First-principles data

GGA-PBE gives MgHfN2 in I-42d a D_calc of 6.725 g/cm^3, a mean nearest-neighbour distance of 2.081 Å, an a-axis lattice constant of 4.850 Å, a cell length c of 9.690 Å and an average distance from the Hf site to its 4 nearest neighbors of 2.062 Å.